[LAK ΔSCF on r²SCAN geometries] amorphous InGaZnO_x (In/Ga/Zn molar ratio 1/1/2), In atom (with a share of the trapped electrons; neighbours O at 2.14, 2.14, 2.39 and 2.46 Å; nearest metal Zn at 2.60 Å; 1.85 Å from the defect) at an O vacancy holding one H (charge -1; as H on metal; the missing O was bonded to 2 In and 2 Zn; nearest metals Zn at 1.6 Å, In at 1.9 Å, Zn at 2.3 Å, In at 2.8 Å and Zn at 3.5 Å) (remark: not checked against measurements; a learned potential made the glass; metals trap two of the electrons, and in HSE06 such forms are almost never as stable as charge +1; without the cell's charged background, about 0.2 eV higher per unit of positive charge): In 3d BE shift vs. mean In BE of the defect-free film = -0.40 eV